(111) surface of germanium with every outermost atom terminated by a single hydrogen atom, etch step (*Ge)GeH3 + HCl(g) → *GeH + GeH3Cl(g) (HCl breaking the last Ge-Ge back bond), simulation cell of 1.25 nm²; RPBE//r2SCAN+rVV10 (remark: not checked against measurements); ΔE_ads prior to reaction (< 0 when bound): 0.08 eV; relative energy of the separated products (separated reactants = 0): -0.24 eV; reaction energy ΔEr (free reactants to adsorbed products, desorption excluded): -0.11 eV; desorption energy E_des of the volatile product: -0.13 eV
a-Si3N4 slab carrying 4.3 F and 4.3 NH per nm² of surface, etch step (*N)2(*NH)SiF + H2O(g) → (*N)(*NH)SiF(OH) + *NH (H2O breaking the Si-N back bond (to *N)), Si center, neighbors before reaction F (1.59 Å), N (1.69 Å), N (1.80 Å) and N (1.84 Å), scission of the 1.84 Å bond, 1.16 nm² cell; r2SCAN+rVV10 (remark: not checked against measurements; one patch of a glass that a learned potential made; one site of one small amorphous model; the surface is metastable, as it has a lower form); ΔE_ads prior to reaction (< 0 when bound): -0.64 eV